First-principles data

We ran HSE06 on Cs2Ge2Se5 (space group C2/c) and found that its theoretical band gap Eg is 2.7 eV.
When Na2Ba(O2)2 (space group C2/m) is calculated with HSE06, the theoretical band gap Eg is 4.4 eV.
When HfI2 (space group P21/m) is calculated with r²SCAN+rVV10, the theoretical band gap Eg is 0.5 eV.
We ran HSE06 on SrSn2Cl6 (space group P212121) and found that its theoretical band gap Eg is 4.1 eV.
When K3BP2 (space group P2_1/c) is calculated with HSE06, the theoretical band gap Eg is 2.6 eV.
We ran HSE06 on Cs6W2MoO12 (cesium tungsten molybdenum oxide) (space group C2/m) and found that its theoretical band gap Eg is 6.2 eV.
When Zn4In3N5F2 (space group I-4m2) is calculated with HSE06, the theoretical band gap Eg is 1.4 eV.
When RbClF2 (space group I4/mcm) is calculated with HSE06, the theoretical band gap Eg is 5.2 eV.